Simulation summary

Within ωB97M-V/SMD//B3LYP-D4, the second transition state in the aqueous cleavage of the Si-H bond of Si(SiH3)(OH)2-H (a cluster model of silicon) by OH⁻ (3 further explicit waters, etchant at 1 mol/L, associative path; at this point: Si-H breaks) is found to have a Si-H Wiberg bond order (bond to the leaving group) of 0.23, an intrinsic atomic orbital charge on the central Si of 1.45 e and an intrinsic atomic orbital charge on the leaving H of -0.45 e. A defect pair of substitutional Ge on the Zr site and substitutional Cl on the O site (GeZr–ClO) in monoclinic ZrO₂ (charge +1, on the O site with 3 Zr at 2.05 to 2.16 Å, atom: Cl with 1 Ge at 2.32 Å, 2 Zr at 2.50 to 2.53 Å and 8 O at 2.70 to 2.99 Å, part of the defect) was studied in DFT-r2SCAN, where its Bader charge of Cl (ground state) equals -0.65 e. Within r2SCAN on r2SCAN+rVV10 geometries, an O atom (in C2H6GaO3; bonded to 2 O) of the adsorbed product of the step O-GaMe2* + O3 → O-GaMe(CH2-OOOH)* (earlier: GaMe3 binds at O-H and loses Me as CH4) on α-cristobalite SiO2(101) with 4.9 single silanols per nm² (coverage 0.61 per nm²) (remark: the product may have lower forms; less sure, as electrons probably drifted into a level that the hole pulls down) is found to have a Bader charge of O (with the core hole, counting its charge) of 0.01 e and an adsorbate's gain of Bader electrons with the core hole (which overstates the charge transfer) of 0.14. interstitial-type H defect near the boundary of non-crystalline ZrO₂ on non-crystalline Al₂O₃ (d = 3.3 Å from interface 1 into a-ZrO₂, bonding: 1 O (q = +1), 2 Zr (q = -1)) was studied in DFT-HSE06 (remark: one site in one model; this method missed its lab check; includes rebonding), where its mass-weighted displacement ΔQ between the charge states (+1/-1) equals 8.8 amu^½ Å.